First-principles data

| Formula | Case | Method | Remark | Average segregation energy per antisite atom relative to a substitutional site in bulk RhAl (negative if bound) [eV] |
|---|---|---|---|---|
| Al replacing Rh at an asymmetric grain boundary of CsCl-type RhAl (Σ = 75, boundary planes (3 -4 0) and (2 -11 10), misorientation angle 52.2°) | lowest arrangement found, 1.5 antisite atoms per nm² | r2SCAN meta-GGA | not checked against measurements; a lower structure may exist | -2.70 |